First-principles data

LAK on r²SCAN geometries predicts that an O atom (bonded to 2 In and 1 Ga; 3.69 Å from the defect) at interstitial H (charge +1; as a hydroxyl; nearest metals Zn at 2.5 Å, In at 2.8 Å, In at 2.8 Å, Ga at 3.0 Å and In at 3.1 Å) in melt-quenched amorphous InGaZnO4 (quench rate 270 K/ps) (remark: such values missed their lab check; a learned potential made the glass) has a quadrupole coupling C_Q of ¹⁷O of 5.00 MHz.